DFT results

crystal & space group & method & result \\
\hline
monoclinic HfSe$_2$Te$_2$Zr & P2/m, No. 10 & r²SCAN+rVV10 & calculated density 6.649 g/cm³; mean nearest-neighbour distance 2.745 Å; length of lattice vector a 6.587 Å; unit-cell edge length b 3.874 Å; unit-cell parameter c 6.694 Å; cell angle beta (conventional cell) 93.01 degrees \\
tetragonal As$_4$Cd$_2$SiSn & I$\bar{4}$2m, No. 121 & r2SCAN & length of lattice vector a 5.833 Å; unit-cell parameter c 12.29 Å; calculated density 5.333 g/cm³; mean nearest-neighbour distance 2.479 Å \\
tetragonal AgCu$_2$LiSe$_4$Zr & P$\bar{4}$2m, No. 111 & TASK & calculated direct band gap 2.586 eV \\
monoclinic Ba$_4$Ge$_3$Si & Cm, No. 8 & HSE06 & electronic DOS in a window of about ±0.2 eV centered on the Fermi energy 0.211 states/eV per atom \\